First-principles data

gaseous Ir(NH2)2, name: diamidoiridium / binary-encounter-Bethe (BEB) theory on Hartree-Fock orbitals with an ωB97M-V threshold (remark: not checked against measurements; Hartree-Fock's electronic state may differ from DFT's) / ⟨σ_ion v⟩ for Maxwellian electrons at kT_e = 2 eV 5.4e-16 m³/s / ⟨σ_ion v⟩ for Maxwellian electrons at kT_e = 3 eV 3.5e-15 m³/s / ⟨σ_ion v⟩ for Maxwellian electrons at kT_e = 5 eV 1.9e-14 m³/s / ⟨σ_ion v⟩ for Maxwellian electrons at kT_e = 10 eV 8.8e-14 m³/s
gaseous GaMeCl, name: chloro(methyl)gallium / binary-encounter-Bethe (BEB) theory on Hartree-Fock orbitals with an ωB97M-V threshold (remark: not checked against measurements) / ⟨σ_ion v⟩ for Maxwellian electrons at kT_e = 2 eV 3.6e-16 m³/s / ⟨σ_ion v⟩ for Maxwellian electrons at kT_e = 3 eV 2.4e-15 m³/s / ⟨σ_ion v⟩ for Maxwellian electrons at kT_e = 5 eV 1.4e-14 m³/s / ⟨σ_ion v⟩ for Maxwellian electrons at kT_e = 10 eV 6.9e-14 m³/s
gaseous AlMe2(NEt2), name: (diethylamido)dimethylaluminium / binary-encounter-Bethe (BEB) theory on Hartree-Fock orbitals with an ωB97M-V threshold (remark: not checked against measurements) / ⟨σ_ion v⟩ for Maxwellian electrons at kT_e = 2 eV 6.2e-16 m³/s / ⟨σ_ion v⟩ for Maxwellian electrons at kT_e = 3 eV 4.5e-15 m³/s / ⟨σ_ion v⟩ for Maxwellian electrons at kT_e = 5 eV 2.8e-14 m³/s / ⟨σ_ion v⟩ for Maxwellian electrons at kT_e = 10 eV 1.5e-13 m³/s
gaseous ReO2Cl2, name: dichlorodioxorhenium / binary-encounter-Bethe (BEB) theory on Hartree-Fock orbitals with an ωB97M-V threshold (remark: not checked against measurements; its ionization threshold is unsure; Hartree-Fock's electronic state may differ from DFT's) / ⟨σ_ion v⟩ for Maxwellian electrons at kT_e = 2 eV 1.3e-16 m³/s / ⟨σ_ion v⟩ for Maxwellian electrons at kT_e = 3 eV 1.3e-15 m³/s / ⟨σ_ion v⟩ for Maxwellian electrons at kT_e = 5 eV 1.1e-14 m³/s / ⟨σ_ion v⟩ for Maxwellian electrons at kT_e = 10 eV 6.7e-14 m³/s
gaseous SiHBrI2, name: bromodiiodosilane / binary-encounter-Bethe (BEB) theory on Hartree-Fock orbitals with an ωB97M-V threshold (remark: not checked against measurements) / ⟨σ_ion v⟩ for Maxwellian electrons at kT_e = 2 eV 6.5e-16 m³/s / ⟨σ_ion v⟩ for Maxwellian electrons at kT_e = 3 eV 5.2e-15 m³/s / ⟨σ_ion v⟩ for Maxwellian electrons at kT_e = 5 eV 3.1e-14 m³/s / ⟨σ_ion v⟩ for Maxwellian electrons at kT_e = 10 eV 1.4e-13 m³/s
gaseous Ru(CO)3(tBu-dad), name: tricarbonyl(1,4-di-tert-butyl-1,4-diazabutadiene)ruthenium / binary-encounter-Bethe (BEB) theory on Hartree-Fock orbitals with an ωB97M-V threshold (remark: not checked against measurements; Hartree-Fock's electronic state may differ from DFT's) / ⟨σ_ion v⟩ for Maxwellian electrons at kT_e = 2 eV 1.3e-15 m³/s / ⟨σ_ion v⟩ for Maxwellian electrons at kT_e = 3 eV 7.9e-15 m³/s / ⟨σ_ion v⟩ for Maxwellian electrons at kT_e = 5 eV 4.7e-14 m³/s / ⟨σ_ion v⟩ for Maxwellian electrons at kT_e = 10 eV 2.5e-13 m³/s
gaseous InMe(NEtMe), name: (ethylmethylamido)(methyl)indium / binary-encounter-Bethe (BEB) theory on Hartree-Fock orbitals with an ωB97M-V threshold (remark: not checked against measurements) / ⟨σ_ion v⟩ for Maxwellian electrons at kT_e = 2 eV 9.1e-16 m³/s / ⟨σ_ion v⟩ for Maxwellian electrons at kT_e = 3 eV 5.2e-15 m³/s / ⟨σ_ion v⟩ for Maxwellian electrons at kT_e = 5 eV 2.7e-14 m³/s / ⟨σ_ion v⟩ for Maxwellian electrons at kT_e = 10 eV 1.3e-13 m³/s
gaseous Al(SH)2, name: bis(sulfanyl)aluminium / binary-encounter-Bethe (BEB) theory on Hartree-Fock orbitals with an ωB97M-V threshold (remark: not checked against measurements) / ⟨σ_ion v⟩ for Maxwellian electrons at kT_e = 2 eV 6.8e-16 m³/s / ⟨σ_ion v⟩ for Maxwellian electrons at kT_e = 3 eV 4.4e-15 m³/s / ⟨σ_ion v⟩ for Maxwellian electrons at kT_e = 5 eV 2.3e-14 m³/s / ⟨σ_ion v⟩ for Maxwellian electrons at kT_e = 10 eV 1e-13 m³/s
gaseous La(OMe)3, name: trimethoxolanthanum / binary-encounter-Bethe (BEB) theory on Hartree-Fock orbitals with an ωB97M-V threshold (remark: not checked against measurements; Hartree-Fock's electronic state may differ from DFT's) / ⟨σ_ion v⟩ for Maxwellian electrons at kT_e = 2 eV 4.1e-16 m³/s / ⟨σ_ion v⟩ for Maxwellian electrons at kT_e = 3 eV 3.3e-15 m³/s / ⟨σ_ion v⟩ for Maxwellian electrons at kT_e = 5 eV 2.2e-14 m³/s / ⟨σ_ion v⟩ for Maxwellian electrons at kT_e = 10 eV 1.2e-13 m³/s
gaseous SiH3(SiMe3), name: (trimethylsilyl)silane / binary-encounter-Bethe (BEB) theory on Hartree-Fock orbitals with an ωB97M-V threshold (remark: not checked against measurements) / ⟨σ_ion v⟩ for Maxwellian electrons at kT_e = 2 eV 3.7e-16 m³/s / ⟨σ_ion v⟩ for Maxwellian electrons at kT_e = 3 eV 3.2e-15 m³/s / ⟨σ_ion v⟩ for Maxwellian electrons at kT_e = 5 eV 2.2e-14 m³/s / ⟨σ_ion v⟩ for Maxwellian electrons at kT_e = 10 eV 1.2e-13 m³/s
gaseous BH(NH2), name: amidohydridoboron / binary-encounter-Bethe (BEB) theory on Hartree-Fock orbitals with an ωB97M-V threshold (remark: not checked against measurements) / ⟨σ_ion v⟩ for Maxwellian electrons at kT_e = 2 eV 3.1e-16 m³/s / ⟨σ_ion v⟩ for Maxwellian electrons at kT_e = 3 eV 1.8e-15 m³/s / ⟨σ_ion v⟩ for Maxwellian electrons at kT_e = 5 eV 8.8e-15 m³/s / ⟨σ_ion v⟩ for Maxwellian electrons at kT_e = 10 eV 3.9e-14 m³/s
gaseous Hf(OH)3, name: trihydroxohafnium / binary-encounter-Bethe (BEB) theory on Hartree-Fock orbitals with an ωB97M-V threshold (remark: not checked against measurements; Hartree-Fock's electronic state may differ from DFT's) / ⟨σ_ion v⟩ for Maxwellian electrons at kT_e = 2 eV 8e-16 m³/s / ⟨σ_ion v⟩ for Maxwellian electrons at kT_e = 3 eV 3.7e-15 m³/s / ⟨σ_ion v⟩ for Maxwellian electrons at kT_e = 5 eV 1.6e-14 m³/s / ⟨σ_ion v⟩ for Maxwellian electrons at kT_e = 10 eV 7e-14 m³/s